First-principles data

Formula & Symmetry & System & Functional & Remark & Energy relative to the P-4m2 order with 67% unlike pairs [meV/atom] \\
\hline
CuLi$_{2}$S$_{2}$ & #115 & P-4m2 configuration, 100% heteroatomic pairs & PBE+D3(BJ) & doubtful: it includes the strain energy of another functional's geometry & 52.35 \\